First-principles data

CuAg2Au2Zn (Pmc21) was studied in DFT-r2SCAN, where its average volume per atom equals 15.9 Å3/atom.